Calculated properties

Task: estimate the hybrid DFT (HSE06) result for Bi2 O6 Te1 (space group Cmce, #64).
Answer: calculated Eg (direct) 2.86 eV

Q: What does hybrid DFT (HSE06) give for BaCuInF7 (space group C2/c)?
A: The calculated Eg (direct) is 5.33 eV.

Task: estimate the hybrid DFT (HSE06) result for Cu1 Rb1 Te3 Zr1 (space group P2₁/m, #11).
Answer: calculated Eg (direct) 0.62 eV

Q: What does hybrid DFT (HSE06) give for Ba1 Ge1 O6 Te1 (space group P312, #149)?
A: The calculated Eg (direct) is 5.25 eV.

Q: What does hybrid DFT (HSE06) give for Ba2 Si1 (space group Pnma, #62)?
A: The calculated Eg (direct) is 0.33 eV, the calculated density is 4.34 g cm⁻³ and the decomposition energy ΔEd (compound minus competing phases) is -33 meV per atom.

Task: estimate the hybrid DFT (HSE06) result for In2 Mg1 S4 (space group P4₁22, #91).
Answer: calculated Eg (direct) 2.24 eV

Q: What does hybrid DFT (HSE06) give for O6 Sb1 Sr2 Y1 (space group P2₁/c, #14)?
A: The calculated Eg (direct) is 5.92 eV, the calculated Eg (with SOC) is 5.86 eV, the calculated density is 5.73 g cm⁻³ and the decomposition energy ΔEd (compound minus competing phases) is -63 meV per atom.

Q: What does hybrid DFT (HSE06) give for Be1 Hg2 Te3 (space group Cmc2₁, #36)?
A: The calculated Eg (direct) is 1.22 eV and the calculated Eg (with SOC) is 0.93 eV.